When holes in KAuO2 (Pmmm) is calculated with r²SCAN with spin–orbit coupling, the Seebeck coefficient at 900 K (doping 1e+18 per cm³) is 819 μV/K, the Seebeck coefficient at 900 K (doping 1e+19 per cm³) is 623 μV/K, the Seebeck coefficient at 900 K (doping 1e+20 per cm³) is 426 μV/K and the Seebeck coefficient at 900 K (doping 1e+21 per cm³) is 242 μV/K.

When conduction-band electrons in ZrP₂ (No. 62) is calculated with r²SCAN with spin–orbit coupling (remark: The undoped crystal's own electrons and holes change the coefficient by 10 μV/K or more up to 10²¹ per cm³ at 300 K, up to 10²¹ at 600 K and up to 10²¹ at 900 K, and the second set's often at heavier doping and lower temperature too. Those values hang on the overlap, and on giving electrons and holes the same relaxation time. r2SCAN can close a real gap. HSE06 gives these bands no gap), the Seebeck coefficient at 900 K (doping 1e+18 per cm³) is -14 μV/K, the Seebeck coefficient at 900 K (doping 1e+19 per cm³) is -14 μV/K, the Seebeck coefficient at 900 K (doping 1e+20 per cm³) is -16 μV/K and the Seebeck coefficient at 900 K (doping 1e+21 per cm³) is -28 μV/K.

We ran HSE06 with spin–orbit coupling on hole carriers in layered perovskite Li₂La₂Ti₃O₁₀ and found that its Seebeck coefficient at 900 K (doping 1e+18 per cm³) is 857 μV/K, its Seebeck coefficient at 900 K (doping 1e+19 per cm³) is 658 μV/K, its Seebeck coefficient at 900 K (doping 1e+20 per cm³) is 460 μV/K and its Seebeck coefficient at 900 K (doping 1e+21 per cm³) is 262 μV/K.

When hole carriers in AuPO₄ (No. 15) is calculated with r²SCAN with spin–orbit coupling, the Seebeck coefficient at 900 K (doping 1e+18 per cm³) is 832 μV/K, the Seebeck coefficient at 900 K (doping 1e+19 per cm³) is 633 μV/K, the Seebeck coefficient at 900 K (doping 1e+20 per cm³) is 435 μV/K and the Seebeck coefficient at 900 K (doping 1e+21 per cm³) is 234 μV/K.

We ran HSE06 with spin–orbit coupling on hole carriers in YInSeS (No. 187) and found that its Seebeck coefficient at 900 K (doping 1e+18 per cm³) is 482 μV/K, its Seebeck coefficient at 900 K (doping 1e+19 per cm³) is 288 μV/K and its Seebeck coefficient at 900 K (doping 1e+20 per cm³) is 115 μV/K.

We ran r²SCAN with spin–orbit coupling on conduction-band electrons in ScNbIr₂Sb₂ (No. 31) (remark: The undoped crystal's own electrons and holes change the coefficient by 10 μV/K or more up to 10¹⁸ per cm³ at 600 K and up to 10¹⁹ at 900 K, and the second set's often at heavier doping and lower temperature too. Those values hang on the gap, and on giving electrons and holes the same relaxation time. HSE06 gives these bands a gap of 0.94 eV) and found that its Seebeck coefficient at 900 K (doping 1e+18 per cm³) is -105 μV/K, its Seebeck coefficient at 900 K (doping 1e+19 per cm³) is -318 μV/K, its Seebeck coefficient at 900 K (doping 1e+20 per cm³) is -255 μV/K and its Seebeck coefficient at 900 K (doping 1e+21 per cm³) is -90 μV/K.

We ran r²SCAN with spin–orbit coupling on conduction-band electrons in YSc(AsO₄)₂ (No. 119) and found that its Seebeck coefficient at 900 K (doping 1e+18 per cm³) is -658 μV/K, its Seebeck coefficient at 900 K (doping 1e+19 per cm³) is -461 μV/K, its Seebeck coefficient at 900 K (doping 1e+20 per cm³) is -274 μV/K and its Seebeck coefficient at 900 K (doping 1e+21 per cm³) is -123 μV/K.

We ran HSE06 with spin–orbit coupling on hole carriers in VBO₄ (No. 82) and found that its Seebeck coefficient at 900 K (doping 1e+18 per cm³) is 886 μV/K, its Seebeck coefficient at 900 K (doping 1e+19 per cm³) is 687 μV/K, its Seebeck coefficient at 900 K (doping 1e+20 per cm³) is 489 μV/K and its Seebeck coefficient at 900 K (doping 1e+21 per cm³) is 291 μV/K.

When hole carriers in NASICON-type CdZr₄(PO₄)₆ is calculated with HSE06 with spin–orbit coupling, the Seebeck coefficient at 900 K (doping 1e+18 per cm³) is 765 μV/K, the Seebeck coefficient at 900 K (doping 1e+19 per cm³) is 567 μV/K, the Seebeck coefficient at 900 K (doping 1e+20 per cm³) is 369 μV/K and the Seebeck coefficient at 900 K (doping 1e+21 per cm³) is 176 μV/K.

We ran HSE06 with spin–orbit coupling on holes in LaYO2Te (I4mm) and found that its Seebeck coefficient at 900 K (doping 1e+18 per cm³) is 759 μV/K, its Seebeck coefficient at 900 K (doping 1e+19 per cm³) is 561 μV/K, its Seebeck coefficient at 900 K (doping 1e+20 per cm³) is 363 μV/K and its Seebeck coefficient at 900 K (doping 1e+21 per cm³) is 167 μV/K.

We ran HSE06 with spin–orbit coupling on hole carriers in BaYCuTeSe₂ (No. 63) and found that its Seebeck coefficient at 900 K (doping 1e+18 per cm³) is 587 μV/K, its Seebeck coefficient at 900 K (doping 1e+19 per cm³) is 391 μV/K, its Seebeck coefficient at 900 K (doping 1e+20 per cm³) is 208 μV/K and its Seebeck coefficient at 900 K (doping 1e+21 per cm³) is 74 μV/K.

When conduction-band electrons in Cs₂Pd₃S₄ (No. 69) is calculated with HSE06 with spin–orbit coupling, the Seebeck coefficient at 900 K (doping 1e+18 per cm³) is -771 μV/K, the Seebeck coefficient at 900 K (doping 1e+19 per cm³) is -572 μV/K, the Seebeck coefficient at 900 K (doping 1e+20 per cm³) is -374 μV/K and the Seebeck coefficient at 900 K (doping 1e+21 per cm³) is -177 μV/K.